Computed values

## Ac2In(SH)S4 (Cmc21)
r2SCAN results
m_e* along a: 0.25 m0
electron effective mass along c: 0.32 m0
m_e*[010]: 0.58 m0

## TlV3O6(SeO3)2 (P63)
r2SCAN+rVV10 results
Pugh's ratio B/G: 1.76
longitudinal speed of sound: 4.11 km s⁻¹
S-wave velocity V_S: 2.33 km s⁻¹
average speed of sound: 2.59 km s⁻¹
T_Debye: 324 K
κ_L,min: 0.86 W m-1 K-1

## Li6CaCeO6 (P-31c)
r2SCAN results
formation energy relative to the convex hull: 44 meV atom⁻¹
atomization energy per atom: 4.81 eV atom⁻¹
ρ: 3.40 g cm⁻³

## Bi4PdO7 (C2/m)
r2SCAN results
Bi 6s orbital occupancy per atom: 1.8
normalized first moment of the occupied Bi 6s projected density of states about the VBM: -9.18 eV
Bi 6p orbital occupancy per atom: 1.3
normalized first moment of the occupied Bi 6p projected density of states about the VBM: -4.51 eV
Pd 4d orbital occupancy per atom: 8.5
normalized first moment of the occupied Pd 4d projected density of states about the VBM: -2.77 eV